DFT results

amorphous InGaZnO4, O atom (bonded to 1 In and 2 Ga; 2.71 Å from the defect) at interstitial H (charge -1; as a hydroxyl; nearest metals Ga at 2.2 Å, Zn at 2.4 Å, Ga at 2.4 Å, In at 2.9 Å and Ga at 3.0 Å) by r2SCAN (remark: such values missed their lab check; a learned potential made the glass; metals trap two of the electrons, and in HSE06 such forms are almost never as stable as charge +1; includes a lasting rearrangement of the glass) → C_Q (e²qQ/h) of ¹⁷O 4.32 MHz, quadrupolar asymmetry 0.41